First-principles data

We ran PBEsol on LiAgCuTaTe4 (space group P222) and found that its computed band gap is 0.93 eV.
We ran BEEF-vdW on the (001) AgBS2 surface (space group C2/c) (4.6 Å slab) and found that its computed band gap is 2.44 eV.